First-principles data

WC predicts that LiAgF2 [P4/mmm] (remark: doubtful: it includes the strain energy of another functional's geometry) has an energy of mixing from LiF and AgF in the Fm-3m structure of 179.5 meV/atom.